First-principles data

ZrIrCoAl [F$\bar{4}$3m]; HSE06 hybrid DFT; density of states within about 0.2 eV of the Fermi level 0.207 states/eV per atom; spin polarisation near the Fermi level 100 %; largest spin moment on one atom 1.611 μB
Zn$_4$GeSe$_5$ [I4]; DFT (PBEsol); mean electron mass 0.22 m_e
HgCd$_3$O$_4$ [Pmmm]; HSE06 hybrid DFT; computed band gap 0.00 eV
MgHfIrAl [F$\bar{4}$3m]; DD-r2SCANH; computed band gap 1.49 eV
Hf2VC [P63/mmc]; r2SCAN meta-GGA; density 10.85 g/cm³; mean distance to the nearest neighbour 2.441 Å; lattice constant a 3.215 Å; lattice constant c 14.36 Å; mean distance from the Hf site to its 3 nearest neighbours 2.277 Å
CuSbN$_2$ [I$\bar{4}$2d]; DFT-LDA (remark: doubtful: it includes the strain energy of another functional's geometry); energy of formation 0.37 eV/atom
YTiO [P4/nmm]; PBEsol+SOC; density of states within about 0.2 eV of the Fermi level 0.947 states/eV per atom
W$_5$Cu [Cmmm], on the lattice of W5Ag; TPSS; density of states within about 0.2 eV of the Fermi level 0.833 states/eV per atom
Sc$_2$HfInC [P4/mmm]; PET-OMAD-S (machine-learned potential) (remark: without LO-TO splitting); top optical phonon 529 cm-1
Sr7CaAs4 [R3m], on the lattice of Sr7CaP4; WC; density of states within about 0.4 eV of the Fermi level 0.491 states/eV per atom
Na$_2$AgCl$_3$ [Immm], -2% biaxial strain in the (001) plane; PBE0; computed band gap 4.64 eV
Ba$_2$CuIn [Fm$\bar{3}$m]; DFT (PBEsol); elastic constant C44 16.02 GPa; Poisson's ratio (Hill average) 0.323; longitudinal speed of sound in a polycrystal 2.688 km/s; transverse speed of sound in a polycrystal 1.375 km/s; elastic Debye temperature 143.1 K
K$_3$La$_2$YTe$_6$ [C2/m]; PET-OMAD-S (machine-learned potential); shear modulus (Hill average) 12.60 GPa; Young's modulus (Hill average) 32.41 GPa; highest zone-centre vibration of the computed cell 148.4 cm⁻¹; energy of mixing from KLaTe2 and KYTe2 in the R-3m structure 0.624 meV/atom; Poisson's ratio (Hill average) 0.286; longitudinal speed of sound in a polycrystal 2.983 km/s
ZrAgZnIn [P4mm]; r2SCAN+SOC; density of states within about 0.2 eV of the Fermi level 0.449 states/eV per atom
ScVO$_2$Br$_2$ [Pmm2]; r2SCAN+D3(BJ)-ATM; net moment 0.33 μB/atom
MgIn$_2$ZnF$_6$ [Fm$\bar{3}$m]; r2SCAN meta-GGA; volume 13.7 Å³/atom
Sc2PdAg [Fm-3m]; PET-OMAD-S (machine-learned potential); shear modulus (Hill average) 34.79 GPa; Young's modulus (Hill average) 93.62 GPa; elastic constant C11 130.3 GPa; elastic constant C12 86.44 GPa; elastic constant C44 47.42 GPa; Poisson's ratio (Hill average) 0.346
Hf$_2$Nb$_2$Ga [I4/mmm]; r2SCAN meta-GGA; resistivity times mean free path, ρλ (along c) 19.06 10⁻¹⁶ Ω m²
NbPt$_3$S$_8$ [P$\bar{3}$m1]; r2SCAN+rVV10; lowest optical phonon at the zone centre (negative if imaginary) -117.1 cm⁻¹
cubic perovskite BaNbO3 [Pm-3m]; MACE-MPA-0 (machine-learned potential); energy of formation -2.91 eV/atom
Zr$_2$Cu$_2$GeSiP$_2$ [P$\bar{4}$m2]; DFT (PBEsol); lowest optical phonon at the zone centre (negative if imaginary) 104.8 cm⁻¹; resistivity from phonons at 300 K (in the basal plane) 12.50 μΩ cm; resistivity from phonons at 300 K (along c) 34.33 μΩ cm; electron-phonon coupling constant λ 0.129; electrons' mean free path at 300 K 23.74 nm
ZrNiAs [P63/mmc]; r2SCAN meta-GGA; density of states within about 0.2 eV of the Fermi level 0.576 states/eV per atom; shear modulus (Hill average) 79.11 GPa; Young's modulus (Hill average) 204.3 GPa; elastic constant C11 305.4 GPa; elastic constant C12 167.0 GPa; elastic constant C13 88.77 GPa
Be$_2$Cd$_3$S$_3$Te$_2$ [R3m]; PET-OMat-S (machine-learned potential); bulk modulus 50 GPa
Pb2CaSbBr2Cl [P4/mmm]; LAK; density of states within about 0.2 eV of the Fermi level 0.114 states/eV per atom